Calculated properties

We ran DFT-r2SCAN on Ce2CuO2Se2 in #137 and found that its energy of formation is -2.53 eV per atom.
When rubidium iron osmium oxide (RbFeOsO6) in #149 is calculated with r²SCAN+U shifted to the HSE06 gap, the refractive index at 589 nm (across c) is 2.95 and the refractive index at 589 nm (along c) is 2.35.
When rubidium potassium thallium fluoride (Rb2KTlF6) in #14 is calculated with DFT-r2SCAN, the energy of formation is -2.66 eV per atom.
We ran r²SCAN+U on nickel vanadium fluoride (NiVF6) in #2 and found that its net moment is 0.00 μB per atom.
When C6H10O5 in #4 is calculated with r²SCAN+rVV10, the distance to the next valence band is 0.00 eV.
When MgNi4P3 in P4/mmm is calculated with DFT-r2SCAN, the bulk modulus is 163 GPa.
We ran DFT-r2SCAN on rubidium manganese scandium sulfide (Rb3MnSc2S6) in #12 and found that its electron mass (at 9° from the normal to the bc plane) is 14 m_e, its electron mass (along b) is 21 m_e and its electron mass (at 9° from c) is 33 m_e.
We ran DFT-r2SCAN on SrLa3 in P4/mmm and found that its energy of formation is 0.07 eV per atom.
We ran DFT-r2SCAN on Sc4RuCu2Zn intermetallic in #166 and found that its states at the Fermi level per eV per atom of its element (Sc 3d) is 0.74, its states at the Fermi level per eV per atom of its element (Ru 4d) is 0.29, its states at the Fermi level per eV per atom of its element (Cu 3d) is 0.15 and its states at the Fermi level per eV per atom of its element (Zn 3d) is 0.013.
When C2H8CdCl3N in #14 is calculated with r²SCAN+rVV10, the elastic constant (C11) is 18.1 GPa, the elastic constant (C12) is 12.7 GPa, the elastic constant (C13) is 14.2 GPa, the elastic constant (C22) is 22.1 GPa, the elastic constant (C23) is 12.6 GPa and the elastic constant (C33) is 46.5 GPa.
We ran r²SCAN+U on cobalt palladium oxide (CoPdO4) in #14 and found that its electrons per atom (filled shells, Co 3d) is 7.0, its band centre from the Fermi level (filled shells, Co 3d) is -3.25 eV, its electrons per atom (filled shells, Pd 4d) is 7.7, its band centre from the Fermi level (filled shells, Pd 4d) is -4.54 eV, its electrons per atom (filled shells, O 2p) is 4.8 and its band centre from the Fermi level (filled shells, O 2p) is -3.80 eV.
When VRh4Pt4 intermetallic in #139 is calculated with DFT-r2SCAN, the unscreened plasma energy of free electrons is 5.51 eV, the least unscreened plasma energy over polarisations is 5.37 eV, the plasmonic quality −ε1/ε2 at 633 nm is 0.82, the sunlight absorbed by an opaque piece is 22 %, the daylight through a 10 nm film is 10 % and the width of hyperbolic range is 0.00 eV.
When Ba5BiAt5 in #12 is calculated with r²SCAN+rVV10, the nearest neighbours (Ba–Bi) is 3.37 Å and the nearest neighbours (Ba–At) is 3.52 Å.
When gadolinium technetium silicide (GdTcSi) in #129 is calculated with DFT-r2SCAN, the states at the Fermi level per eV per atom of its element (Gd 5d) is 0.44, the states at the Fermi level per eV per atom of its element (Gd 4f) is 0.029, the states at the Fermi level per eV per atom of its element (Tc 4d) is 0.74 and the states at the Fermi level per eV per atom of its element (Si 3p) is 0.20.
When silver copper fluoride (AgCu2F5) in #11 is calculated with r²SCAN+U, the energy of formation is -1.67 eV per atom.
When Ba3Zn8Ga3 in C2/m is calculated with DFT-r2SCAN, the states at the Fermi level per eV per atom of its element (Ba 5d) is 0.74, the states at the Fermi level per eV per atom of its element (Zn 3d) is 0.008, the states at the Fermi level per eV per atom of its element (Ga 4s) is 0.028 and the states at the Fermi level per eV per atom of its element (Ga 4p) is 0.46.
We ran DFT-r2SCAN on Zr2Pd3Al intermetallic in #194 and found that its field gradient Vzz (Zr) is -4.42 ×10²¹ V/m², its field gradient's asymmetry (Zr) is 0.00, its quadrupole coupling size (Zr) is 18.8 MHz, its highest NQR line (Zr) is 5.65 MHz, its field gradient Vzz (Pd) is -4.21 ×10²¹ V/m² and its field gradient's asymmetry (Pd) is 0.67.
When PbBrCl in R-3m is calculated with r²SCAN+rVV10, the electron mass (in the ab plane) is 0.46 m_e and the electron mass (along c) is 8.7 m_e.
We ran r²SCAN+rVV10 on Ga5P3Te3 in #25 and found that its states at Fermi level with spin-orbit coupling is 0.03 per eV per atom.
We ran DFT-r2SCAN on calcium platinum nitride (CaPtN) in #131 and found that its energy of formation is -0.84 eV per atom.
When ordered K0.5Li0.5I in #63 is calculated with r²SCAN+rVV10, the quadrupole coupling size (Li) is 0.035 MHz and the highest NQR line (Li) is 0.020 MHz.
We ran DFT-r2SCAN on nickel zinc boride (Ni3Zn2B) in #12 and found that its elastic constant (C11) is 277 GPa, its elastic constant (C12) is 143 GPa, its elastic constant (C13) is 127 GPa, its elastic constant (C22) is 245 GPa, its elastic constant (C23) is 145 GPa and its elastic constant (C33) is 303 GPa.
When silver bismuth tungsten oxide (AgBiW2O8) in #12 is calculated with DFT-r2SCAN, the hole mass (at 6° from the normal to the bc plane) is 3.9 m_e, the hole mass (along b) is 4.9 m_e and the hole mass (at 6° from c) is 6.8 m_e.
When LaCrGa5 intermetallic in #123 is calculated with DFT-r2SCAN, the field gradient Vzz (La) is -4.85 ×10²¹ V/m², the field gradient's asymmetry (La) is 0.00, the quadrupole coupling size (La) is 24.2 MHz, the highest NQR line (La) is 5.18 MHz, the field gradient Vzz (Cr) is -1.01 ×10²¹ V/m² and the field gradient's asymmetry (Cr) is 0.00.
We ran DFT-r2SCAN on C7H10N2O2 in #2 and found that its r2SCAN gap without the coupling is 3.63 eV.
We ran DFT-r2SCAN on calcium copper antimonide (CaCuSb) in #194 and found that its plasma frequency is 0.39 eV, its rms Fermi velocity is 2.75 ×10⁵ m/s, its lowest plasma frequency is 0.23 eV, its highest plasma frequency is 0.44 eV and its resistivity times mean free path along best axis is 891 ×10⁻¹⁶ Ω m².
We ran DFT-r2SCAN on Pd7Ag4Au intermetallic in #2 and found that its mean Bader charge (Pd) is -0.06 e, its mean Bader charge (Ag) is 0.14 e and its mean Bader charge (Au) is -0.18 e.
When barium aluminum nitride (Ba3Al3N5) in #2 is calculated with DFT-r2SCAN, the bulk over shear modulus is 2.19, the longitudinal sound speed is 5.59 km/s, the transverse sound speed is 2.98 km/s, the mean sound speed is 3.33 km/s, the Debye temperature is 391 K and the minimum lattice thermal conductivity is 1.0 W/(m K).
We ran DFT-r2SCAN on Sc4TaIr5 in P4/mmm (remark: elastically unstable) and found that its density is 13.2 g/cm³.
We ran DFT-HSE06 on Fr2PtS2 in Immm and found that its calculated band gap is 2.26 eV.
We ran r²SCAN+U on lithium scandium plutonium chloride (LiScPuCl6) in #163 and found that its magnetisation is 0.31 T.
We ran r²SCAN+rVV10 on C5H4CdN10 in #2 and found that its calculated least direct gap slope with log volume is -0.99 eV and its hydrostatic bulk modulus is 15.2 GPa.